Calculated properties

WMo4S4Se6, sheet; HISS; calculated max. energy gap near EF 2.113 eV; calculated gap between the highest occupied and lowest unoccupied levels 2.113 eV
Ba7Sb4O (C2/m); rMS-RPBEl; calculated max. energy gap near EF 1.276 eV; calculated gap between the highest occupied and lowest unoccupied levels 1.276 eV